DFT results

[HSE06 ΔSCF on r2SCAN geometries] 2H-WSe2 in P63/mmc, Nb on W's site next to a vacancy of Se, 2H polytype, at the measured lattice, charge -1, atom: Se with 2 W at 2.50 Å and 1 Nb at 2.54 Å, 2.5 Å from the defect (remark: such values missed their lab check, which had only other elements): E_B(Se 3d) − E_B(Se 3d, perfect crystal) = -0.73 eV